Simulation summary

When Lu2Se3 (space group C2/c) is calculated with DFT (PBEsol), the energy relative to the R-3c structure is -17.49 meV/atom.